Task: estimate the rev-vdW-DF2 result for the dissociation of adsorbed Ru(PF3) into adsorbed Ru and adsorbed PF3 on the Ru(0001) surface at an initial oxygen coverage of 9.8 atoms/nm² (lateral cell area: 1.02 nm²) (remark: this method missed its lab check on clean surfaces' barriers; the barrier may be too high, as the path starts above the reactants' lowest state; the saddle has no imaginary mode on a rigid slab; the clean surface's value is doubtful).
Answer: energy of the transition state less that on the clean surface, both relative to the gas 1.73 eV

Q: What does r2SCAN+rVV10//rev-vdW-DF2 give for the dissociation of adsorbed MoCl5 into adsorbed MoCl4 and Cl on Cl-precovered Mo(110) (8.0 Cl atoms per nm²) (lateral cell area: 1.12 nm²) (remark: the same calculation in rev-vdW-DF2 missed its lab check on clean surfaces' barriers; the barrier may be too high, as the path starts above the reactants' lowest state; the layer rearranges into a higher form than its reference, and a lower one may exist; the barrier may be too low, as DFT didn't follow the whole path; the clean surface's value is doubtful; it binds differently on the clean surface)?
A: The energy of the transition state less that on the clean surface, both relative to the gas is 5.75 eV.